Computed values

Au6SnSb (Pmm2), on the lattice of Cu6SnSb | rev-vdW-DF2 | density of states within about 0.2 eV of the Fermi level: 0.238 states/eV per atom
RhNiMo6 (Pm-3), (110) in-plane biaxial strain of -1% | DFT (LDA) | calculated band gap: 0.00 eV
CoFe2Cr (I4/mmm) | DFT-PBEsol (remark: doubtful) | Drude plasma energy (along c): 5.129 eV | resistivity times mean free path, ρλ (mean over directions): 6.073 10⁻¹⁶ Ω m² | resistivity times mean free path, ρλ (in the basal plane): 6.106 10⁻¹⁶ Ω m² | resistivity times mean free path, ρλ (along c): 6.008 10⁻¹⁶ Ω m²
cubic double perovskite NbLuPb2O6 | DFT-PBEsol (remark: without LO-TO splitting) | highest zone-center phonon frequency: 836 cm-1
TiZrCa2O6 (Amm2) | DFT-PBEsol | mean electron effective mass: 0.78 m_e
Ga2SbBr (P-6m2) | r²SCAN+rVV10 | density of states within about 0.2 eV of the Fermi level: 0.205 states/eV per atom
Al3ScO6 (R3), uniaxial [0001] strain of +3.6%, laterally clamped | MACE-MPA-0 (machine-learned potential) (remark: without LO-TO splitting) | highest zone-center phonon frequency: 668 cm-1
SiSn (P3m1), +3% biaxial strain in the (0001) plane, other dimensions held | DFT-PBEsol | density of states within about 0.2 eV of the Fermi level: 0.139 states/eV per atom
Cr3Zr4N7 (C2/m) | AM05 | net magnetic moment: 0.51 μB/atom
Zn5MgS6 (P3m1) | DFT-PBEsol | mean electron effective mass: 0.18 m_e
ZrTiV2O8 (Cm) | DFT-HSE06 | largest spin moment on one atom: 0.723 μB
Nb2W2Se7Te (Pm), (001) in-plane biaxial strain of -3% | PBE+D3(BJ) | volume: 20.0 Å³/atom